| Compound | Symmetry | System | Method | Result |
|---|---|---|---|---|
| AgMgO6Se2 | C2/m | +2.4% [100] uniaxial strain, lateral dimensions fixed | SevenNet-l3i5 (machine-learned potential) | lowest zone-center optical phonon frequency (negative if imaginary) 74.53 cm⁻¹ |
| Ge3PbSiSn7 | P3m1 | pressure: 4.5 GPa | PBEsol | lowest zone-center optical phonon frequency (negative if imaginary) 20.64 cm⁻¹ |
| ScPdGa | P-6m2 | - | BEEF-vdW | lowest zone-center optical phonon frequency (negative if imaginary) 92.05 cm⁻¹ |
| NbSi2 | Cmcm | -1.2% biaxial strain in the (001) plane | MACE-MPA-0 (machine-learned potential) | lowest zone-center optical phonon frequency (negative if imaginary) 96.43 cm⁻¹ |
| LaPdSn | P-62m | - | CHGNet 0.3.0 (machine-learned potential) | lowest zone-center optical phonon frequency (negative if imaginary) 20.50 cm⁻¹ |
| P2Se | P2_1/m | -0.75% (001) biaxial strain | LDA | lowest zone-center optical phonon frequency (negative if imaginary) 78.09 cm⁻¹ |
| ordered Sr0.8Ba0.2Te | I4/mmm | - | PBEsol | lowest zone-center optical phonon frequency (negative if imaginary) 28.00 cm⁻¹; average ε_∞ 6.232; orientationally averaged refractive index in the long-wavelength limit 2.496; optical anisotropy Δn (n_e − n_o) -0.001 |
| Ba2CaO4Sr | P2/m | +1.8% [100]/[010] shear strain | r2SCAN | lowest zone-center optical phonon frequency (negative if imaginary) 61.41 cm⁻¹; average ε_∞ 3.788; orientationally averaged refractive index in the long-wavelength limit 1.946 |